Calculated properties

Calculations on ordered Mg0.75Zn0.25Te [I-42m] with at 0 K, r2SCAN+rVV10 yield a largest clamped Pockels coefficient r of 2.30 pm/V, a largest clamped n³r of 30.1 pm/V and a clamped n³r over the permittivity along the field in the best direction of 3.80 pm/V. With r2SCAN meta-GGA, we obtain for Tm2Au2In [P4/mbm] (remark: 4f moments left out) a net moment of 0.00 μB per atom. With r2SCAN meta-GGA, we obtain for Ca2Zr3O8 [C2/m] an energy of formation of -3.57 eV per atom. Calculations on ErAgO2 [R-3m] with HSE06 hybrid DFT (remark: 4f levels left out) yield a theoretical band gap of 3.68 eV.